Q: What does rVV10 give for Y$_2$Cl$_2$I$_3$Br in #1?
A: The incompressibility is 11 GPa.

Task: estimate the EAM (force field) result for Zr$_8$Pt$_2$AgAu in #139.
Answer: incompressibility 119 GPa

Task: estimate the PET-OMat-S+D3(BJ) (machine-learned potential) result for Na4H4TeSSe2 in Cm, monoclinic.
Answer: incompressibility 21 GPa

Task: estimate the GGA-PBEsol result for BaSrAl$_4$O$_8$ in #162.
Answer: incompressibility 103 GPa

Q: What does r²SCAN give for BaLaPd2Sb2 in P-3m1?
A: The incompressibility is 68 GPa.

Task: estimate the GGA-PBEsol result for SrAl$_2$S$_4$ in #97.
Answer: incompressibility 40 GPa

Q: What does MACE-MPA-0 (machine-learned potential) give for WPd$_6$Zn in #123?
A: The incompressibility is 183 GPa.

Task: estimate the MACE-MPA-0 (machine-learned potential) result for ZnSnTeO$_6$ in #149.
Answer: incompressibility 115 GPa